Computed values

Formula, Symmetry, Case, Method, Remark, net spin magnetization integrated over the cell [μ_B], Maximum local spin moment [μ_B]
zinc-blende HgSe, F-43m, "Sn substituting for Se, 12.5% Sn", GGA-PBEsol, doubtful, 0.305, 0.053
Al1 Fe2 Mn1, I4/mmm, "Sn_{Mn}, on 1 of 8 sublattice sites", r²SCAN, "doubtful: the moment doesn't fit the electron count, so bands are partly filled on this k-mesh", 3.402, 2.864